DFT results

LDA+SOC predicts that RhRuBaP2 [I-4m2, #119] has a DOS near EF (about ±0.2 eV) of 0.399 states/eV per atom.

vdW-DF3-opt2 gives Ru2O3 [Immm, #71] a DOS near EF (about ±0.2 eV) of 0.842 states/eV per atom.

LAK gives Mo4Cu3Pt [Fmm2] a DOS near EF (about ±0.2 eV) of 0.607 states/eV per atom.

r²SCAN predicts that rock-salt TiC [Fm-3m, #225] (-0.75% uniaxial strain along [001]) has a DOS near EF (about ±0.2 eV) of 0.127 states/eV per atom, a direction-averaged Drude plasma frequency of 3.807 eV, a basal-plane Drude plasma energy ħω_p of 3.813 eV, a ħω_p,c of 3.795 eV, a ρ0λ averaged over transport directions of 23.48 10⁻¹⁶ Ω m² and a product of resistivity and electron mean free path in the ab plane of 23.44 10⁻¹⁶ Ω m².

HSE gives B19 MoIr [Pmma] a DOS near EF (about ±0.2 eV) of 0.546 states/eV per atom and an average Fermi velocity of 6.388 10⁵ m/s.

vdW-DF3-opt1 gives rock-salt ZrN [Fm-3m] (+3% uniaxial strain along [111]) a DOS near EF (about ±0.2 eV) of 0.333 states/eV per atom, an average Fermi velocity of 9.800 10⁵ m/s, an E_strain of 10.44 meV/atom and a tension-positive uniaxial stress of 9.598 GPa.

r2SCAN+D3(BJ)+SOC gives Nb2ZrC2 [R-3m, #166] a DOS near EF (about ±0.2 eV) of 0.249 states/eV per atom.

v2-sregTM gives ordered In0.8Ga0.2As0.2Sb0.8 [R3m, #160] (at 6 GPa) a DOS near EF (about ±0.2 eV) of 0.025 states/eV per atom.

optB86b-vdW predicts that VNi2AgS4 [P-42m, #111] (+2.4% uniaxial strain along [110], other dimensions held) has a DOS near EF (about ±0.2 eV) of 0.779 states/eV per atom, a spin polarization ratio near the Fermi energy of -50.72 % and a maximum site-projected spin moment of 0.543 μ_B.

HSEsol+SOC predicts that Ag2Au2Ca [I4/mmm, #139] has a DOS near EF (about ±0.2 eV) of 0.306 states/eV per atom.

r2SCAN+SOC predicts that MgZr3Au2NiAl2 [Amm2] has a DOS near EF (about ±0.2 eV) of 0.566 states/eV per atom.

WC predicts that Cu4AuHf [F-43m, #216] (at 4 GPa) has a DOS near EF (about ±0.2 eV) of 0.523 states/eV per atom.

r²SCAN gives Zn3SnSe3Te [R3m, #160] a DOS near EF (about ±0.2 eV) of 0.168 states/eV per atom.

GGA-PBEsol gives ordered Cd0.5Zn0.5PbAs2 [I-4, #82] (on the lattice of MgZnPb2As4) a DOS near EF (about ±0.2 eV) of 0.083 states/eV per atom.

rSCAN predicts that ScCuSi [P63/mmc] (-1.6% biaxial strain in the (0001) plane) has a DOS near EF (about ±0.2 eV) of 0.415 states/eV per atom, an E_strain of 6.579 meV/atom and a direction-averaged in-plane stress σip (positive for tension) of -3.939 GPa.

HSE predicts that ZnAu3 [P4/mmm, #123] has a DOS near EF (about ±0.2 eV) of 0.241 states/eV per atom and an average Fermi velocity of 12.26 10⁵ m/s.

GW (G0W0@PBE) gives L10 VIr [P4/mmm] (+1% biaxial strain in the (100) plane) a DOS near EF (about ±0.2 eV) of 0.969 states/eV per atom and an average Fermi velocity of 4.618 10⁵ m/s.

r2SCAN+rVV10 gives Al6CoSr [P4/mmm, #123] a DOS near EF (about ±0.2 eV) of 0.401 states/eV per atom.

r²SCAN gives HgAl2PbBr4 [C2/m] (on the lattice of HgTl2PbBr4) a DOS near EF (about ±0.2 eV) of 0.084 states/eV per atom.

LDA+SOC predicts that SnCu3 [P6_3/mmc, #194] (+3% biaxial strain in the (11-20) plane) has a DOS near EF (about ±0.2 eV) of 0.279 states/eV per atom.

optB86b-vdW predicts that Ta2Si [I4/mcm, #140] has a DOS near EF (about ±0.2 eV) of 0.560 states/eV per atom.

r2SCAN+SOC gives PtNbS2Se2 [P-3m1, #164] a DOS near EF (about ±0.2 eV) of 0.442 states/eV per atom.

r2SCAN+SOC predicts that Sc2Se [I4/mmm, #139] (on the lattice of Sc2Te) has a DOS near EF (about ±0.2 eV) of 0.882 states/eV per atom.

DFT-LDA predicts that HfTaIr4Zn2 [P4/mmm] has a DOS near EF (about ±0.2 eV) of 0.270 states/eV per atom.